DFT results

We ran DFT (r2SCAN) on Y3PO3 (C2/m, #12) and found that its band center of the strongest IR absorption is 370 cm^-1, its IIR of the strongest band is 1036 km/mol, its total IR intensity is 7573 km/mol and its highest longitudinal-optic (LO) polar mode frequency is 638 cm^-1. We ran DFT (r2SCAN) on orthorhombic SrHfO3 (Pnma, #62) and found that its band center of the strongest IR absorption is 523 cm^-1, its IIR of the strongest band is 628 km/mol, its total IR intensity is 5507 km/mol and its highest longitudinal-optic (LO) polar mode frequency is 706 cm^-1. We ran DFT (r2SCAN) on GaF2 (C2/c, #15) and found that its band center of the strongest IR absorption is 492 cm^-1, its IIR of the strongest band is 155 km/mol, its total IR intensity is 916 km/mol and its highest longitudinal-optic (LO) polar mode frequency is 581 cm^-1. We ran r2SCAN and HSE06 on La3FeInS7 (P63, #173) and found that its band center of the strongest IR absorption is 173 cm^-1, its IIR of the strongest band is 1606 km/mol, its total IR intensity is 5874 km/mol and its highest longitudinal-optic (LO) polar mode frequency is 371 cm^-1.